Formula	Case	Functional	Remark	Adsorption energy (negative if bound) [eV]
cyclohexene adsorbed on α-cristobalite SiO2(101) with 4.9 single silanols per nm²	associative (non-dissociative) adsorption at 0.61 nm⁻²	HSE06-D3//r²SCAN+rVV10	the same calculation in r2SCAN+rVV10 missed its lab check	-0.66